Simulation summary

the gas-phase dissociative electron attachment e⁻ + HNO → NH + O⁻ | CCSD(T)//ωB97X-D3(BJ) (remark: not checked against measurements) | thermochemical threshold energy at 0 K 3.63 eV
Ge6 Ru7 Sc4 (space group Im-3m), r²SCAN geometry | PBEsol + Boltzmann transport with a constant relaxation time (remark: the same calculation in r2SCAN missed its lab check on Hall coefficients for a constant mean free path; the mean Hall coefficient's sign depends on the scattering that is assumed) | ordinary weak-field Hall coefficient at 295 K (negative if electron-like) -4.22 ×10⁻¹⁰ m³/C
amorphous Al2O3 with 7.2 OH/nm², reaction O-H* + MoOF4 → O-MoOF3* + HF at a full inhibitor layer of aniline (bound by aniline + OH* → C6H6N* + H2O; 4.5 per nm²), slab cell with a surface area of 1.11 nm² | rev-vdW-DF2//r2SCAN+rVV10 (remark: not checked against measurements; from a constrained structure, not a true saddle; one patch of a glass that a learned potential made; the slab has a lower form; the true top may be higher) | transition-state energy (relative to the separated reactants) 1.72 eV | activation barrier (from the adsorbed state) 2.11 eV | shift of the transition-state energy by the inhibitor (inhibited less uninhibited surface, each at its best site) 2.75 eV
gaseous Si(GeH3)F3, name: trifluoro(germyl)silane | ωB97M-V//ωB97X-D3(BJ) | root-mean-square radius of the orbital emptied by vertical ionization 1.8 Å
amorphous SiO2 with an OH coverage of 4.1 nm⁻², etch step (*O)2Si(OH)2 + H2O(g) → (*O)Si(OH)3 + *OH (H2O breaking the Si-O back bond), one Si at the site coordinated before the step to O at 1.60, 1.63, 1.64 and 1.64 Å, 1.45 nm² simulation cell | HSE06-D3(BJ)//r2SCAN+rVV10 (remark: r2SCAN+rVV10 missed its lab check on barriers; a higher saddle may lie on the way; one patch of a glass that a learned potential made; one site of one small amorphous model; the surface is metastable, as it has a lower form) | activation barrier (from the adsorbed state) 1.29 eV | transition-state energy (relative to the separated reactants) 0.75 eV
one Cu atom on free-standing monolayer 1H-MoTe2 with one Te vacancy in the upper face | rev-vdW-DF2 on r2SCAN+rVV10 geometries (remark: not checked against measurements; the highest hop lies on one face, not in the crossing) | barrier to pass through the sheet from where it lands (from above) 2.15 eV | barrier to pass through the sheet from where it lands (from below) 0.29 eV
Al3 N4 Y1 (space group Cm), C_N, ordered alloy structure, 2a position with a local environment of 2 Al and 2 Y, site–neighbour distances averaging 1.99 Å | DFT (r2SCAN) (remark: this charge state isn't settled) | local moment on the C atom (charge +2, in its PAW sphere) 0.37 μB | local moment on the C atom (charge 0, in its PAW sphere) 0.39 μB
substitutional N on one Si site 4.5 Å below the Si-terminated IrSi(011) surface, indexed with b < a < c, N off-site after relaxation | rev-vdW-DF2 | height of N above the clean surface's top atoms -4.57 Å | displacement of N from the lattice site 0.88 Å | distance from N to the nearest Ir 2.01 Å | Bader charge of N -0.71 e | largest displacement of a host atom 0.19 Å
zinc-blende SiGe, Zn_i, ordered phase of the alloy, minimum-energy defect configuration at each q | DD-r2SCAN (remark: not checked against measurements) | isotropic principal value of the elastic dipole (positive if it expands the crystal) (charge +2, Fermi level at the valence band top) 7.2 eV
appearance of Br⁺ from gaseous SiClBr2I under electron impact (co-products: SiClBrI + 2 e⁻) | PBE0-D3(BJ)//ωB97X-D3(BJ) (remark: not checked against measurements) | thermochemical threshold energy at 0 K 15.42 eV
anatase-structured GeO2, stress-free, space group I41/amd, the ideal anatase cell's axes a ≤ b, single domain at 0 K and fixed strain | r2SCAN+rVV10 with PBEsol's Born charges and ε∞ (remark: this method missed its lab check) | permittivity between fields of ±1 MV/cm (along b) 12.2 | polarization induced by 1 MV/cm (along b) 0.99 μC/cm² | energy density stored at 1 MV/cm (along b) 0.49 J/cm³
SiHBr/C49-TiSi2(021) (Si-terminated, a < c < b) | rev-vdW-DF2 (remark: some starts fell apart, so it may be short-lived) | shortest bond from adsorbate Si to surface Si 2.39 Å | Si-H bond length within the adsorbate 1.50 Å | Si-Br bond length within the adsorbate 2.28 Å
ZrF4 (β polymorph), (-111) surface, ligand transfer F* + HCl → Cl* + HF, which hands Cl to a top Zr atom (originally bonded to 6 F), A = 1.80 nm² per surface cell | transition-state theory on HSE06-D3(BJ)//r2SCAN+rVV10 (remark: r2SCAN+rVV10 missed its lab check on barriers; the products lie above the transition state) | log10 of the rate of crossing the barrier in s⁻¹ (from the gas at 1 Torr, per free site, 150 °C) -0.1 | log10 of the rate of crossing the barrier in s⁻¹ (from the gas at 1 Torr, per free site, 250 °C) 0.4 | log10 of the rate of crossing the barrier in s⁻¹ (from the gas at 1 Torr, per free site, 350 °C) 0.7 | log10 of the rate constant of crossing the barrier in s⁻¹ (from the adsorbed state, 150 °C) 5.2 | log10 of the rate constant of crossing the barrier in s⁻¹ (from the adsorbed state, 250 °C) 6.4 | log10 of the rate constant of crossing the barrier in s⁻¹ (from the adsorbed state, 350 °C) 7.3
amorphous WO3 with 4.1 OH per nm² (a model of tungsten's native oxide), reaction O-H* + Mo(C6H6)2 → O-Mo(C6H6)(C6H6·H)*, 1.46 nm² cell, gas at 10 Pa | transition-state theory on r2SCAN+rVV10 (remark: this method missed its lab check on sticking probabilities; a lower path may exist; a spin crossing wasn't calculated; a structure isn't fully relaxed; an electron probably moves on adsorption; may be too low, as electrons probably enter the slab's coarsely sampled conduction band; one patch of a glass that a learned potential made; the adsorbed molecule is an ion; the path was followed in a higher electronic state; the product can fall back, so it assumes a further step that takes 1 s; with estimated vibrations) | log10 of the net rate per site in s⁻¹, ignoring competing reactions (150 °C) -5.0 | log10 of the net rate per site in s⁻¹, ignoring competing reactions (250 °C) -4.3 | log10 of the net rate per site in s⁻¹, ignoring competing reactions (350 °C) -5.1 | log10 of the net rate per site in s⁻¹, ignoring competing reactions (450 °C) -6.2
Co(0001) (clean surface), ordered monolayer of the carboxylic acid C9H18O2 (R-COOH → RCOO* + ½ H2, R = octyl), molecules packed at 5.44 per nm², 2 to a cell | rev-vdW-DF2 (remark: this kind of calculation missed its lab check; such changes were mostly too negative) | change in work function on coating -1.62 eV
MoP (molybdenum phosphide) (space group P-6m2), freestanding 1.12 nm (10-10) film, thickness: 8 atomic layers, non-equivalent faces, top termination: P, top-side adsorbate: H (ordered, 9.7 atoms/nm²), T = 300 K, J ∥ [1-210] | PBEsol + non-self-consistent spin-orbit coupling on rescaled r2SCAN geometries (remark: not checked against measurements) | ballistic conductance per width (Fermi level shifted by -0.2 eV) 8.16 G₀/nm | ballistic conductance per width (Fermi level shifted by -0.1 eV) 7.95 G₀/nm | ballistic conductance per width (Fermi level shifted by +0.1 eV) 7.51 G₀/nm | ballistic conductance per width (Fermi level shifted by +0.2 eV) 7.91 G₀/nm